DFT results

crystal	space group	case	functional	conduction band minimum below the vacuum level [eV]
trigonal Ga₃NPSb	No. 156	(112̄0) surface plane, 7.5 Å film	r2SCAN+SOC	4.3